Calculated properties

[r²SCAN+rVV10] wurtzite GaN alloyed with In at 16.7% of the cation sites, (0001) thin film, -2% epitaxial strain, one Ga40In8N48 SQS supercell, lowest unconstrained path found for ferroelectric switching of 48 f.u. (remark: not checked against measurements): ΔE_sw (switching barrier) = 128.9 meV per formula unit
[ωB97M-V//ωB97X-D3(BJ)] gaseous Mo(CO)5(PMe3)⁻, in loosely held pieces, anion of: pentacarbonyl(trimethylphosphine)molybdenum: spin multiplicity of the ground state = 2
[HSE06] zinc-blende GaAs [F-43m], S on As's site next to a vacancy of Ga, in its lowest form at each charge (remark: the spin is unsure): relaxation volume in charge state 0 = -14.1 Å³, rate of change of formation energy with (001) in-plane biaxial tensile strain at charge 0 = 73 meV/%, strain sensitivity of the defect formation energy under [110] uniaxial tensile stress, signed minimum over orientations (q = 0) = 3 meV/%, strain sensitivity of the defect formation energy under [110] uniaxial tensile stress, signed maximum over orientations (q = 0) = 68 meV/%
[harmonic transition-state theory on r²SCAN+rVV10//rev-vdW-DF2] Si2H6(ads) → 2 SiH3(ads) on Mo(321) with 5.4 preadsorbed Si atoms per nm², A = 1.11 nm² (remark: the same calculation in rev-vdW-DF2 missed its lab check on clean surfaces' barriers; the barrier may be far too high, as the top wasn't joined to the reactant; no saddle, as the path falls straight to the products; further bonds break past the saddle): common logarithm of the reaction probability per molecule striking the surface from the gas at 300 °C = 0.0
[transition-state theory on ωB97M-V//r²SCAN+rVV10 with a CCSD(T) cluster correction] Si(100)-2×1 with both atoms of every dimer capped by a single H, reaction Si-H* + SbCl3 → Si-SbCl2* + HCl (ligand exchange on a hydrogen-ended surface), surface supercell of 1.18 nm² (remark: not checked against measurements; a lower path may exist): log10 of the reaction rate per free site in s⁻¹ from the gas at 1 Torr and 100 °C = -21.6, log10 of the reaction rate per free site in s⁻¹ from the gas at 1 Torr and 200 °C = -16.7, log10 of the reaction rate per free site in s⁻¹ from the gas at 1 Torr and 300 °C = -13.4, log10 of the reaction rate per free site in s⁻¹ from the gas at 1 Torr and 400 °C = -11.1, common logarithm of the rate constant in s⁻¹ for the adsorbed reactant to cross the barrier at 100 °C = -15.9, common logarithm of the rate constant in s⁻¹ for the adsorbed reactant to cross the barrier at 200 °C = -9.8
[PBEsol ΔSCF on r²SCAN+rVV10 geometries] bare Pd(111), C atom (in C2H5; bonded to 2 H and C, and to Pd of the surface) of the adsorbed product of the step ZnEt2 → ZnEt* + Et*, coverage 0.95 per nm² (remark: its lab check passed, but had no case like this; the product may have lower forms): BE(C 1s) relative to the Fermi edge with single-line experimental calibration = 283.22 eV
[CCSD(T)//ωB97X-D3(BJ)] gas-phase reaction of Rh(CH2CHCH2)(CO) with GeH4 giving the oxidative-addition product RhH(CH2CHCH2)(GeH3)(CO) (remark: the same calculation in ωB97M-V missed its lab check on transition metals' reaction enthalpies; the bond is only partly broken in the product): enthalpy of reaction at 298 K = -132.3 kJ mol⁻¹
[HSE06 on r²SCAN geometries] amorphous In-Ga-Zn oxide (In:Ga:Zn = 2:1:3), Zn atom (bonded to 4 O; to 5 O without the defect; 2.56 Å from the defect) at an O vacancy with one H 2.2 Å away (charge -1; as H on metal; the missing O was bonded to 1 Ga and 2 Zn; the metals nearest to the vacant site are In at 1.6 Å, In at 1.8 Å, Ga at 2.5 Å, Zn at 2.6 Å and Zn at 3.2 Å) (remark: such values missed their lab check; a learned potential made the glass; the structure isn't a minimum in HSE06; metals trap two of the electrons, and in HSE06 such forms are almost never as stable as charge +1; includes a lasting rearrangement of the glass): ⁶⁷Zn C_Q = 10.9 MHz
[LC-ωPBE-D3(BJ)/SMD//B3LYP-D4] Si–N bond scission by aqueous HF/HCl in the SiN_x model cluster Si(OH)F2-NHSiH3, 1 M pre-complexed etchant, +3 explicit H2O, associative route (remark: this method missed its lab check; ωB97M-V's Si-N barriers are far below those from measured etch rates): maximum Gibbs energy rise from the reactants or any minimum to a later transition state at 25 °C = 46.3 kJ mol⁻¹, common logarithm of the transition-state theory (TST) rate per bond per second with 1 molar pre-associated etchant at 25 °C = 4.7
[HSE06 on r²SCAN geometries] In1 P1 [#216], P vacancy at the In core of the 60° perfect dislocation, Burgers vector 1/2⟨110⟩, line along ⟨110⟩, glide plane (111), core structure: glide set, with a 5/7 ring and a single period, one defect per 16.7 Å of line (remark: not checked against measurements): stable q (core site, E_F − E_V = E_g/2) = 1 e, equilibrium charge state q in the bulk for E_F = E_VBM + E_g/2 = 1 e, ε(+3/+1) − E_VBM in the bulk = 0.28 eV, ε(+1/-1) − E_VBM in the bulk = 1.07 eV
[LAK on r²SCAN geometries] F-43m AlP with [Se_P] = 1.5×10²¹ cm⁻³ (6.25% of P sites), neutral dopants in a periodic supercell, undoped r2SCAN lattice parameters, without SOC (remark: the same calculation in HSE06 missed its lab check): computed bandgap shift upon doping, measured between the host-like band edges = 0.043 eV
[LAK with a full core hole on r²SCAN geometries] amorphous form of In2O3, O atom (neighbours In at 2.10 Å (which has 5 O), In at 2.15 Å (5 O), In at 2.17 Å (6 O), In at 2.18 Å (6 O)), melt-quench model no. 6, without defects, 1 eV smearing, energy calibration from the experimental ZnO peak position (remark: such values missed their lab check; a learned potential made the glass): onset energy of the oxygen K-edge NEXAFS spectrum at the 0.25 Mb level = 531.81 eV, O K-edge absorption centroid position in the 528–548 eV window = 538.61 eV, position of the 1st of 4 absorption peaks at the O K edge = 533.3 eV, energy position of oxygen K-edge XANES peak 2 of 4 = 538.7 eV, O K-edge absorption peak energy (3rd of 4 peaks) = 540.9 eV, 4th peak energy in O K-XANES (of 4 peaks) = 546.3 eV